According to r2SCAN+rVV10, Ti₁₆N₁₇ (I4/m) has an average volume per atom of 10 Å3/atom.
According to r2SCAN, Ca₂Zr₄Ru₃O₂ (I4/mmm) has an average volume per atom of 17 Å3/atom.
According to r2SCAN, ScCuSn (P6₃mc) has an average volume per atom of 19 Å3/atom.
According to HSE06, La3VO7 (Pnma) has a calculated Eg^dir of 3.62 eV and a calculated Eg^SOC of 3.60 eV.
According to r2SCAN, Ge₂Si (Imma) has an enthalpy of formation of 0.0 eV per atom.
At the r2SCAN level, CsGdF₄ (Pnma) (remark: the magnetic order is undecided) shows a largest atomic magnetic moment of 6.85 Bohr magnetons, a magnetisation μ0M of 0.82 T and a min(E_non-FM) − EFM of 0.0 meV per magnetic atom.
According to r2SCAN+rVV10, the 3R-WS₂(112̄0) surface (R3m) has a surface energy γ of 2.3 J/m2.
At the r2SCAN level, BaCaSmAgO₅ (Pmc2₁) shows an enthalpy of formation of -2.5 eV per atom.
At the r2SCAN level, Ba2ZrNbO6 (P-6m2) shows an average volume per atom of 15 Å3/atom.
According to r2SCAN+U, Cs₃Mo₁₂O₃₆(AsO₄) (I23) has a bulk modulus K of 19 GPa.
According to r2SCAN, Mn₂Co₂NiSb₂ (Pmn2₁) has an enthalpy of formation of -0.2 eV per atom.
At the r2SCAN level, HfGe (P2₁/m) shows an enthalpy of formation of -0.7 eV per atom.
According to r2SCAN, NaTi₂O₄ (Fd3̄m) has a crystallographic density Dx of 3.77 g/cm³, an energy relative to competing phases of 38 meV per atom, a cohesive energy of 6.11 eV per atom and a N(EF) of 0.24 per eV per atom.
According to r2SCAN, the pyrochlore Sc₂Si₂O₇(110) surface has an ionisation energy of 6.4 eV.
According to r2SCAN+rVV10, CsAgHfTeSe₂ (Cmcm) has a total magnetic moment per atom of 0.0 μ_B/atom.
At the r2SCAN level, Ag₃ZnIn (P1̄) shows an enthalpy of formation of 0.0 eV per atom.
According to RPBE, the Na₂P(0001) surface (P6̄m2) (slab: large) has a RPBE adsorption energy of H of -0.04 eV, a ΔE_OH* (RPBE) of -0.61 eV and a RPBE ΔΔE_ads (H − OH) of 0.56 eV.
According to r2SCAN+rVV10, Cs₄Hf₅O₁₂ (P3̄m1) has a bulk modulus K of 82 GPa.
At the r2SCAN level, the (010) surface of Th2Ge2SiTe (Cmm2) (remark: on the second side of (010), next to Te and Th) shows an activation barrier Ea for dissociative adsorption of H₂(g) calculated with the r2SCAN functional of 1.98 eV and a r2SCAN transition-state energy for H₂ dissociation of 1.98 eV.
According to r2SCAN, ScMnAl (Imma) has a mean formation energy of a set of vacancies of 2.04 eV.
At the HSEsol level, SrSc₂Se₄ (P2/m) shows an enthalpy of formation of -2.1 eV per atom.
At the r2SCAN level, the CoPd(101) surface (P4/nmm) shows a surface energy γ of 1.9 J/m2.
At the r2SCAN level, BaSr2Al2N4 (Pnna) shows an energy relative to competing phases of 15 meV per atom.
According to r2SCAN, the Ta₇V₁₂WS₃₈(0001) surface (P3) has a ΔE_ads of undissociated CH₄ at the r²SCAN level of -0.35 eV.